First-principles data

Q: What does r2SCAN give for grain boundary diffusion of Co along the Σ3(111)[11̄0] symmetric tilt boundary of fcc Cu (remark: this method missed its lab check)?
A: The energy of Co in the substitutional position above its ground-state configuration there is 0.00 eV and the relative energy of the substitutional Co–vacancy pair on Cu sites, referenced to the most stable Co state there is 1.16 eV.